{"compound": "GaAs(001)/Al₀.₂₅Ga₀.₇₅As heterostructure with Al₀.₂₅Ga₀.₇₅As pseudomorphic to GaAs", "system": "interface 2", "method": "HISS", "remark": "the alloy is an ordered stand-in; not checked against measurements", "conduction band offset (CBM of Al0.25Ga0.75As less that of GaAs) [eV]": 0.18}
{"compound": "monolayer MoS2 on a polar monolayer of α-In2Se3-type Al2Se3", "system": "2×2 on √3×√3 cells, rotated by 30°, the polar layer strained to fit, the polar layer's dipole towards MoS2, which lies on its fourfold side", "method": "rev-vdW-DF2", "remark": "not checked against measurements", "conduction band offset of MoS₂ relative to the polar layer [eV]": -1.403, "vacuum-aligned CBM of MoS₂ (vacuum reference below the polar layer) [eV]": -6.066}